Computed values

OH-terminated α-cristobalite SiO2(101) with 4.9 single Si-OH groups per nm², band of the torsion of OH bonded to Si (one mode per cell) at the reacting site before the step Hf-O-H* + InMe3 → Hf-O-InMe2* + CH4 (earlier: HfCl4 binds at O-H and loses Cl as HCl, then H2O replaces the grafted group's Cl with OH, releasing HCl (three times)), 1.6 nm² cell by r2SCAN+rVV10 (remark: such values missed their lab check in r2SCAN+rVV10) -> harm. freq. 813 cm-1
the gas-phase oxidative addition Ir(CH2CHCH2)(CO)2 + CH3CH2I → Ir(CH2CHCH2)(C2H5)I(CO)2 by r2SCAN-D4//ωB97X-D3(BJ) (remark: the same calculation in ωB97M-V missed its lab check on transition metals' reaction enthalpies; the path may end in a higher isomer of the product) -> heat of reaction ΔH at 298 K -80.6 kJ mol⁻¹